Calculated properties

r²SCAN predicts that the (110) facet of θ-copper dialuminide (remark: on the second side of (110), nearest to Al, at a higher saddle than the lowest, with the bond at 1.23 Å) has a r²SCAN transition state energy for dissociative chemisorption of N₂ of 0.985 eV.
r²SCAN predicts that the (001) facet of Sc₄PtGe₃ (No. 25) (remark: on the first side of (001), next to Ge and Sc, at a higher saddle than the lowest, with the bond at 1.89 Å) has a r²SCAN transition state energy for dissociative chemisorption of N₂ of 0.968 eV.
r²SCAN predicts that the (001) facet of Tb₂Co₂Al (No. 71) (remark: on (001), next to Co and Tb, at a higher saddle than the lowest, with the bond at 1.18 Å) has a r²SCAN transition state energy for dissociative chemisorption of N₂ of -0.333 eV.
r²SCAN predicts that the (010) facet of CrB-type scandium monosilicide (No. 63) (remark: on (010), next to Sc, at a higher saddle than the lowest, with the bond at 1.28 Å) has a r²SCAN transition state energy for dissociative chemisorption of N₂ of 0.365 eV.
r²SCAN predicts that the (001) facet of SmFe₂Al (No. 51) (remark: on (001), next to Al and Sm, at a higher saddle than the lowest, with the bond at 1.19 Å) has a r²SCAN transition state energy for dissociative chemisorption of N₂ of 0.256 eV.